4H-CSi, P–S defect pair (P(Si)–S(C)), 4H polytype, charge +1, on the Si site with 4 C at 1.88 to 1.89 Å and the C site with 4 Si at 1.88 to 1.90 Å
functional: r2SCAN
remark: such values missed their lab check
initial-state chemical shift of the C 1s binding energy with respect to the defect-free host, averaged over 3 atoms located 2.1 Å from the center of the defect: 0.96 eV
initial-state chemical shift of the Si 2p binding energy with respect to the defect-free host, averaged over 3 atoms located 2.9 Å from the center of the defect: 0.86 eV
initial-state chemical shift of the C 1s binding energy with respect to the defect-free host, averaged over 4 atoms located 3.4 Å from the center of the defect: 0.56 eV
initial-state chemical shift of the Si 2p binding energy with respect to the defect-free host, averaged over 3 atoms located 3.5 Å from the center of the defect: 0.29 eV
initial-state chemical shift of the C 1s binding energy with respect to the defect-free host, averaged over 3 atoms located 4.1 Å from the center of the defect: 0.15 eV